formula	symmetry	case	method	remark	result
Fe2 Os1 P8 Ru1	No. 12	-	HSE06	without LO-TO splitting	highest zone-center phonon frequency 522 cm⁻¹
Cd1 Cl6 Sn1	No. 148	-	HSE06	-	calculated smallest direct gap 3.292 eV
NaCl-type BaTe	-	(001) in-plane biaxial strain of +1.5%, no out-of-plane cell relaxation	WC	-	energy relative to the unstrained cell 4.510 meV/atom; mean in-plane stress, positive in tension 1.118 GPa
Pt1 Ta2 Zr2	No. 139	-	PET-OMAD-S (machine-learned potential)	-	elastic constant C44 65.77 GPa; Poisson's ratio (Hill average) 0.342; longitudinal speed of sound in a polycrystal 4.128 km/s; transverse speed of sound in a polycrystal 2.022 km/s; elastic Debye temperature 255.6 K